DFT results

* Cs₂MgMnCl₆ (Fm3̄m, no. 225): r2SCAN+U+rVV10 distance to the convex hull 11 meV per atom, density 3.56 g/cm^3
* BeSiAsP (Cc, no. 9): DFT (r2SCAN) main component Vzz of the EFG tensor at Be -0.087 ×10²¹ V/m², electric field gradient asymmetry η at the beryllium nucleus 0.87, Be quadrupolar coupling magnitude 0.112 MHz, Be NQR frequency ν_NQR (highest line) 0.063 MHz, main component Vzz of the EFG tensor at Si 0.27 ×10²¹ V/m², electric field gradient asymmetry η at the silicon nucleus 0.82
* BaMg₄Pd₂ (P4₂/mnm, no. 136): DFT (r2SCAN) bulk modulus 51 GPa
* Mn₁₂Fe₁₇ (I4̄3m, no. 217): DFT (r2SCAN) volume dependence of the magnetic moment, ∂ln m/∂ln V 1.03, bulk modulus 114 GPa
* LaRuAl₄Si₂ (P4/mmm, no. 123): DFT (r2SCAN) width of the photon-energy range with hyperbolic dispersion 0.00 eV, average imaginary part of the interband relative permittivity (800–2500 nm) 38
* TiTaV₂O₆ (P1, no. 1): r2SCAN+U main component Vzz of the EFG tensor at Ti 5.91 ×10²¹ V/m², electric field gradient asymmetry η at the titanium nucleus 0.15, Ti quadrupolar coupling magnitude 35.3 MHz, Ti NQR frequency ν_NQR (highest line) 7.54 MHz, main component Vzz of the EFG tensor at Ta 9.31 ×10²¹ V/m², electric field gradient asymmetry η at the tantalum nucleus 0.28
* Ta₅Nb₄Ru (P4/mmm, no. 123): DFT (r2SCAN) minimum tantalum–ruthenium bond distance d_min 2.78 Å, minimum tantalum–niobium bond distance d_min 2.83 Å
* Ca₂AuGe₂Si (Fmmm, no. 69): DFT (r2SCAN) average imaginary part of the interband relative permittivity (800–2500 nm) 18
* Zr₂MnFe (Fm3̄m, no. 225): DFT (r2SCAN) plasma frequency 5.29 eV, root mean square (RMS) electron velocity on the Fermi surface 4.22 ×10⁵ m/s, ρ0λ product 8.09 ×10⁻¹⁶ Ω m², current spin polarisation P 14 %
* NaNbF₅ (C2/c, no. 15): DFT (r2SCAN) formation energy per atom -3.21 eV/atom
* Sc₃B₅O₁₂ (Pmna, no. 53): DFT (r2SCAN) C44 83.0 GPa, C55 145 GPa, C66 92.3 GPa
* CaPtGaSn (C2/m, no. 12): DFT (r2SCAN) plasma frequency 4.43 eV, root mean square (RMS) electron velocity on the Fermi surface 7.35 ×10⁵ m/s, ρ0λ product 19.6 ×10⁻¹⁶ Ω m², plasma frequency along the direction where it is lowest 3.89 eV, largest principal plasma frequency 5.18 eV, ρ × λ (best axis) 14.7 ×10⁻¹⁶ Ω m²
* Na₃Y₂InO₆ (C2/m, no. 12): DFT (r2SCAN) occupation n_4d per Y atom 1.2, barycentre of the filled part of the Y 4d band referenced to the valence band edge Ev -1.80 eV, occupation n_5s per In atom 0.6, barycentre of the filled part of the In 5s band referenced to the valence band edge Ev -4.97 eV, occupation n_5p per In atom 0.7, barycentre of the filled part of the In 5p band referenced to the valence band edge Ev -2.35 eV
* CrPTeS₃ (C2/m, no. 12): r2SCAN+rVV10 minimum phosphorus–sulfur bond distance d_min 2.03 Å, minimum chromium–sulfur bond distance d_min 2.39 Å, minimum phosphorus–tellurium bond distance d_min 2.49 Å
* CrV₃O₈ (Cm, no. 8): r2SCAN+U main component Vzz of the EFG tensor at Cr 3.20 ×10²¹ V/m², electric field gradient asymmetry η at the chromium nucleus 0.59, Cr quadrupolar coupling magnitude 11.6 MHz, Cr NQR frequency ν_NQR (highest line) 6.13 MHz
* SrRhV2O8 (P-3m1): DFT (r2SCAN) density 3.98 g/cm^3